First-principles data

[r²SCAN] hexagonal V4SiC2 (space group P63/mmc): density = 5.47 g/cm³, energy above competing phases = 141 meV/atom, cohesive energy = 6.04 eV/atom, states at Fermi level = 0.66 per eV per atom
[r²SCAN] cubic CaZrO3 (space group Pm-3m): density = 4.28 g/cm³, energy above competing phases = 198 meV/atom, cohesive energy = 6.66 eV/atom [experimental value: CaZrO3 (perovskite type, Pnma): density 4.621 g/cm³ (X-ray cell volume)]
[r²SCAN] cubic Al31BN32 (space group P-43m): density = 3.27 g/cm³, energy above competing phases = 56 meV/atom, cohesive energy = 5.80 eV/atom
[r²SCAN] tetragonal InMg8 (space group I4/mmm): density = 2.54 g/cm³, energy above competing phases = 10 meV/atom, cohesive energy = 1.83 eV/atom, states at Fermi level = 0.36 per eV per atom